Computed values

According to PET-MAD, harmonic, on a structure that the potential relaxed and DFT didn't, hexagonal YCu3Zn2 (space group #191) (element: Y) has a one-dimensional root-mean-square displacement of yttrium at 298 K (MLIP) of 0.109 Å.